AlN(10-10), with one NH2 on each top Al and one H on each top N, band of the rock of CH3 bonded to N (mixed with the antisymmetric N-C stretch of CH3 bonded to N; the 3rd highest in wavenumber of 3 such; 6 modes per cell) at the reacting site after the step N-H* + Hf(NMe2)4 → N-Hf(NMe2)3* + HNMe2, 0.9 nm² cell; PBEsol (remark: the product may have lower forms); harmonic wavenumber (intensity-weighted mean) 1042 cm-1
pristine Rh(111) slab, band of the symmetric C-H stretch of CH3 bonded to Al (one mode per cell) at the reacting site after the step AlMe3 → AlMe2* + Me*, in-plane cell area of 1.0 nm²; r²SCAN+rVV10 (remark: such values missed their lab check in r2SCAN+rVV10; the product may have lower forms); harmonic wavenumber 3007 cm-1; anharmonic wavenumber (Morse estimate) 2879 cm-1; harmonic wavenumber with D in place of H 2157 cm-1
silicon (001) (clean, 2x1 reconstruction), band of the Si-H stretch of SiH bonded to three Si (one mode per cell) at the reacting site after the step Ge2H6(g) → Ge2H5* + H* (at neighbouring atoms of two dimers in one row (bare Si and bare Ge)), in-plane cell area of 2.4 nm²; PBEsol (remark: the product may have lower forms); harmonic wavenumber 2069 cm-1
pristine Al(111) slab, band of the Al-F stretch of F bonded to two Al (one mode per cell) at the reacting site after the step MoF6 → MoF5* + F*, in-plane cell area of 1.1 nm²; PBEsol (remark: such values missed their lab check in r2SCAN+rVV10; the product may have lower forms); harmonic wavenumber 467 cm-1
α-quartz SiO2, complex formed by a copper interstitial defect and carbon substituting for silicon, charge 0, C1 symmetry, local vibrational mode: the highest of 3, mainly a stretch of O-C; PBEsol at r²SCAN's lattice (remark: its lab check passed, but had no case like this); harmonic wavenumber 1411 cm-1
pristine Mo(110) slab, band of the rock of CH3 bonded to Ga and Mo (the lower in wavenumber of 2 such; one mode per cell) at the reacting site after the step GaMe3 → GaMe2* + Me*, in-plane cell area of 1.1 nm²; rev-vdW-DF2 (remark: such values missed their lab check in r2SCAN+rVV10; the product may have lower forms); harmonic wavenumber 562 cm-1
hexagonal La2O3 [No. 164], complex formed by silicon substituting for lanthanum and fluorine substituting for oxygen, charge 0, at a 4-fold site of O, C1 but nearly Cs symmetry, local vibrational mode: the 2nd highest of 2; r2SCAN (remark: its lab check passed, but had no case like this); harmonic wavenumber 663 cm-1; harmonic wavenumber (³⁰Si in place of ²⁸Si at the defect's Si) 655 cm-1
monoclinic ZrO2 [P21/c], N on O's site next to Sc on Zr's site, charge +4, at a 3-fold site of O, C1 symmetry, local vibrational mode: the highest of 2; HSE06 at r²SCAN's lattice (remark: its lab check passed, but had no case like this; the structure may be metastable in r2SCAN); harmonic wavenumber (72-site cell, one k-point) 1039 cm-1
clean amorphous InGaZnO4 surface, band of the Al-O stretch of O bonded to Al and Ga (mixed with the Ga-O stretch of O bonded to Al and Ga; one mode per cell) at the reacting site after the step AlMe2* → AlMe* + Me* (earlier: AlMe3 monomer dissociates at its bond to Me), in-plane cell area of 1.2 nm²; rev-vdW-DF2 (remark: such values missed their lab check in r2SCAN+rVV10; one small patch, and a learned potential made the glass; the product may have lower forms); harmonic wavenumber 913 cm-1
bare Cu(111), band of the symmetric C-H stretch of CH3 bonded to Si (3 modes per cell) at the reacting site after the step SiMe3(NMe2) → SiMe3* + NMe2*, 0.9 nm² cell; r²SCAN+rVV10 (remark: such values missed their lab check in r2SCAN+rVV10; the product may have lower forms); harmonic wavenumber (intensity-weighted mean) 2977 cm-1; anharmonic wavenumber (Morse estimate) 2842 cm-1; harmonic wavenumber with D in place of H 2136 cm-1
MgO, complex formed by lithium substituting for magnesium and boron substituting for magnesium, charge 0, Cs symmetry, local vibrational mode: the highest of 4; r2SCAN (remark: its lab check passed, but had no case like this); harmonic wavenumber 1203 cm-1; harmonic wavenumber (¹⁰B in place of ¹¹B at the defect's B) 1247 cm-1
sapphire (Al2O3), complex formed by nitrogen substituting for oxygen and carbon substituting for oxygen, charge +2, C1 symmetry, local vibrational mode: the 2nd highest of 2; r2SCAN (remark: its lab check passed, but had no case like this; may lie within the host's longitudinal optical band); harmonic wavenumber 899 cm-1; harmonic wavenumber (¹⁵N in place of ¹⁴N at the defect's N) 886 cm-1; harmonic wavenumber (¹³C in place of ¹²C at the defect's C) 893 cm-1; harmonic wavenumber (¹⁸O in place of ¹⁶O at an O 1.53 Å from the defect's C) 895 cm-1
H–Ge(100)(2×1) with one Ge–H bond per dimer atom, band of the antisymmetric N-C stretch of CH3 bonded to N (one mode per cell) at the reacting site after the step Ge-H* + SiMe3(NMe2) → Ge-NMe2* + SiHMe3, in-plane cell area of 1.3 nm²; rev-vdW-DF2 (remark: the product may have lower forms); harmonic wavenumber 1156 cm-1
polar orthorhombic HfO2 [No. 29], complex formed by a hydrogen interstitial defect and a vacant oxygen site, charge -1, at a 4-fold site of O, C1 symmetry, local vibrational mode: the 2nd highest of 3; RPBE at r²SCAN's lattice; harmonic wavenumber 1391 cm-1
GaAs, complex formed by a hydrogen interstitial defect and magnesium substituting for gallium, charge 0, Cs symmetry, local vibrational mode: the 3rd highest of 5, shared by the defect's Mg and H; HSE06 at r²SCAN's lattice (remark: the cell may be too small); harmonic wavenumber (64-site cell, one k-point) 410 cm-1
4H-SiC [No. 186], complex formed by oxygen substituting for carbon and nitrogen substituting for carbon, 4H polytype, charge -1, C1 symmetry, local vibrational mode: the 2nd highest of 2, in a phonon gap; r2SCAN (remark: its lab check passed, but had no case like this); harmonic wavenumber 662 cm-1; harmonic wavenumber (¹⁸O in place of ¹⁶O at the defect's O) 657 cm-1; harmonic wavenumber (¹⁵N in place of ¹⁴N at the defect's N) 661 cm-1
cassiterite (SnO2), silicon substituting for tin, charge 0, D2h symmetry, local vibrational mode: the highest of 3, mostly of atoms other than the defect's Si, in a phonon gap; RPBE at r²SCAN's lattice (remark: its lab check passed, but had no case like this); harmonic wavenumber 443 cm-1
β-Ga2O3, complex formed by nitrogen substituting for oxygen and calcium substituting for gallium, charge +3, at a 6-fold site of Ga and a 3-fold site of O, C1 symmetry, local vibrational mode: the 2nd highest of 2, an asymmetric O-N-O stretch; HSE06 at r²SCAN's lattice (remark: its lab check passed, but had no case like this); harmonic wavenumber 1035 cm-1
wurtzite GaN [P63mc], B on Ga's site next to Mn on Ga's site, charge 0, C1 symmetry, local vibrational mode: the 3rd highest of 9; HSE06 at r²SCAN's lattice (remark: may lie within the host's longitudinal optical band); harmonic wavenumber 765 cm-1
(0001) surface of β-Si3N4 bearing 6.0 NH2 and 6.0 NH per square nanometer, band of the N-H stretch of NH bonded to two Si (one mode per cell) at the reacting site after the step N-H* + HfI4 → N-HfI3* + HI, in-plane cell area of 1.5 nm²; rev-vdW-DF2 (remark: such values missed their lab check in r2SCAN+rVV10; the product may have lower forms); harmonic wavenumber 3411 cm-1
c-In2O3, complex formed by interstitial oxygen and molybdenum substituting for indium, charge 0, C1 symmetry, local vibrational mode: the 6th highest of 6, mostly of atoms other than the defect's O, in a phonon gap; r2SCAN (remark: its lab check passed, but had no case like this); harmonic wavenumber 275 cm-1
Ir(111) with fcc-site O at one-quarter-monolayer coverage in a (2×2) arrangement, band of the antisymmetric Ru-C stretch of CH bonded to two C and Ru (mixed with the skeletal bend at C bonded to three C and Ru; skeletal bend at CH bonded to two C and Ru; the lower in wavenumber of 2 such; one mode per cell) at the reacting site after the step Ru(EtCp)2 → C14H17Ru* + H* (Ru(EtCp)2 dissociates at a C-H bond of an ethyl's CH3), in-plane cell area of 1.0 nm²; rev-vdW-DF2 (remark: such values missed their lab check in r2SCAN+rVV10; the product may have lower forms); harmonic wavenumber 394 cm-1
wurtzite ZnO [P63mc], Ag on Zn's site next to S on O's site, charge 0, nearly C3v symmetry, local vibrational mode: the 2nd highest of 3, in a phonon gap; PBEsol at r²SCAN's lattice (remark: its lab check passed, but had no case like this); harmonic wavenumber 339 cm-1
rhombohedral AlLaO3 [No. 167], complex formed by nitrogen substituting for oxygen and magnesium substituting for aluminum, charge +4, C1 symmetry, local vibrational mode: the 3rd highest of 4 found about its light atoms, mostly of atoms other than the defect's N and Mg; PBEsol at r²SCAN's lattice (remark: its lab check passed, but had no case like this); harmonic wavenumber 794 cm-1
pristine W(110) slab, band of the C-O stretch of O bonded to C and W (mixed with the umbrella of CH3 bonded to C; the lower in wavenumber of 2 such; 2 modes per cell) at the reacting site after the step Ru(dmbd)(CO)3 → Ru(dmbd)(CO)2* + CO* (dmbd = 2,3-dimethylbutadiene), in-plane cell area of 1.1 nm²; rev-vdW-DF2 (remark: such values missed their lab check in r2SCAN+rVV10; the product may have lower forms); harmonic wavenumber (intensity-weighted mean) 1350 cm-1
ZnTe, nitrogen substituting for tellurium, charge -1, Td symmetry, local vibrational mode: the 2nd highest of 2, mostly of atoms other than the defect's N; PBEsol at r²SCAN's lattice; harmonic wavenumber (64-site cell, one k-point) 225 cm-1
Si0.5Ge0.5(100) with OH bonded to each dimer's Si and H bonded to its Ge, alternating from side to side along the dimer row, gain peak (mostly the antisymmetric C-H stretch of CH3 bonded to N; the lower in wavenumber of 2 such) in the infrared difference spectrum (after less before, reacting groups only, field normal to the surface, 20 cm-1 line width) of the step O-H* + Hf(NMe2)4 → O-Hf(NMe2)3* + HNMe2, in-plane cell area of 1.2 nm²; r²SCAN+rVV10 (remark: one random arrangement of the alloy; the product may have lower forms); harmonic wavenumber 2969 cm-1
cubic Y2O3 [Ia-3], Al on Y's site next to interstitial O, charge +2, C1 symmetry, local vibrational mode: the 2nd highest of 3; HSE06 at r²SCAN's lattice (remark: its lab check passed, but had no case like this); harmonic wavenumber 857 cm-1
bare Ru(0001), band of the bend of CH bonded to two C and Ru (the 2nd highest in wavenumber of 6 such; one mode per cell) at the reacting site after the step RuCp2 → C10H9Ru* + H* (RuCp2 dissociates at a C-H bond of a ring), 1.0 nm² cell; r²SCAN+rVV10 (remark: such values missed their lab check in r2SCAN+rVV10; the product may have lower forms); harmonic wavenumber 1270 cm-1; harmonic wavenumber with D in place of H 996 cm-1
zinc-blende ZnSe [F-43m], Al on Zn's site next to N on Se's site, charge 0, C3v symmetry, local vibrational mode: the 2nd highest of 4, 2-fold degenerate; PBEsol at r²SCAN's lattice; harmonic wavenumber (64-site cell, one k-point) 471 cm-1
zinc-blende ZnS [No. 216], complex formed by a hydrogen interstitial defect and chlorine substituting for sulfur, charge 0, C2v symmetry, local vibrational mode: the 2nd highest of 4, a bend or wag of H across its bonds to Zn and Zn; r2SCAN; harmonic wavenumber 882 cm-1; harmonic wavenumber (64-site cell, one k-point) 880 cm-1; harmonic wavenumber (D in place of the defect's H) 634 cm-1; harmonic wavenumber (³⁷Cl in place of ³⁵Cl at the defect's Cl) 881 cm-1
zinc-blende BAs, complex formed by a hydrogen interstitial defect and silicon substituting for boron, charge 0, C3v symmetry, local vibrational mode: the 3rd highest of 4, mostly of atoms other than the defect's H, 2-fold degenerate, in a phonon gap; HSE06 at r²SCAN's lattice (remark: its lab check passed, but had no case like this); harmonic wavenumber (64-site cell, one k-point) 515 cm-1